Calculated properties

When Ru(cyclo[C(CH(CH3)2)CHCHC(CH2)CHCH]) adsorbed on Ru(0001) is calculated with rev-vdW-DF2, the net Bader charge on the adsorbate is -0.47 e, the work function change on adsorption (one adsorbate per 1.59 nm²) is -1.05 eV and the highest harmonic wavenumber of the adsorbate is 3039 cm-1.
When CH4 adsorbed on Mo(110), with half a layer of O in threefold hollows (2×1) (coverage 0.89 per nm², intact) is calculated with r2SCAN+rVV10, the net Bader charge on the adsorbate is -0.01 e and the work function change on adsorption is -0.13 eV.
When 2,2,6,6-tetramethyl-3,5-heptanedione (enol) adsorbed on amorphous SiO2 with 2.1 OSiMe3 and 2.1 OH per nm² (coverage 0.69 per nm², intact) is calculated with r2SCAN+rVV10 (remark: distant slab atoms move, so it may depend on the cell's size; one small patch, and a learned potential made the glass; the surface is metastable, as it has a lower form; at best metastable, as a reacted form is lower in r2SCAN+rVV10), the net Bader charge on the adsorbate is 0.03 e and the vacuum level shift on adsorption is -0.83 eV.